- diniobium nitride (P3̄1m, No. 162), Ge diffusion via vacancies, substituting for Nb, as a complex with a vacant Nb site: r²SCAN Bader charge of Ge in the lowest-energy configuration -0.22 e, magnetic moment of the germanium atom in the minimum-energy configuration 0 μ_B, relaxation volume in the lowest-energy state -1.8 Å3, d_min(Ge-N) in the lowest-energy configuration 2.06 Å, d_min(Ge-Nb) in the lowest-energy configuration 2.55 Å
- bare Ir(111), Ge atom (bonded to 4 Cl, and to Ir of the surface) of intact adsorbed GeCl4, coverage 0.98 per nm²: r2SCAN on r2SCAN+rVV10 geometries (remark: partly dissociated, with a bond stretched by over 18%; at best metastable, as a reacted form is lower) Q_Bader of Ge (ground state) 1.30 e, Bader charge of Ge with the core hole (hole charge included) 1.22 e, number of electrons gained by the adsorbate on core-hole formation from Bader analysis, which overestimates the charge transfer 0.89
- niobium mononitride (P6̄m2, No. 187), Ge diffusion via vacancies, substituting for Nb, as a complex with a vacant Nb site: r²SCAN Bader charge of Ge in the lowest-energy configuration 1.22 e, magnetic moment of the germanium atom in the minimum-energy configuration 0 μ_B, relaxation volume in the lowest-energy state -1.7 Å3, d_min(Ge-N) in the lowest-energy configuration 1.84 Å
- beta-gallia, complex formed by a Ge substitutional on Ga and an In substitutional on Ga, charge +1, on the Ga site with 4 O at 1.84 to 1.87 Å and the Ga site with 6 O at 1.94 to 2.07 Å, atom: Ge with 4 O at 1.76 to 1.78 Å, part of the defect: r²SCAN QTAIM atomic charge of Ge in the ground state 2.45 e
- corundum (aluminium oxide), complex formed by a C substitutional on Al and a Ge substitutional on Al, charge 0, atom: Ge with 6 O at 1.86 to 1.94 Å, part of the defect: r²SCAN QTAIM atomic charge of Ge in the ground state 2.56 e
- zirconium disilicide (Cmcm, No. 63), Ge diffusion via vacancies, replacing Si, paired with a vacancy on the Si sublattice, axis lengths c < a < b: r²SCAN Bader charge on Ge at the saddle point -0.61 e, local magnetic moment on Ge in the transition state 0 μ_B, relaxation volume ΔV_rel at the transition state 0.5 Å3, closest Ge-Si contact in the saddle-point configuration 2.63 Å, closest Ge-Zr contact in the saddle-point configuration 2.82 Å
- wurtzite aluminum nitride (P6₃mc, No. 186), complex formed by a Ga substitutional on Al and a Ge substitutional on Al, charge +1, atom: Ge with 4 N at 1.87 to 1.88 Å, part of the defect: r²SCAN QTAIM atomic charge of Ge in the ground state 2.03 e